Hf2 O6 Sn1 Sr1 (P4/mmm, no. 123) by GW (G0W0@PBE) => computed smallest direct gap 4.028 eV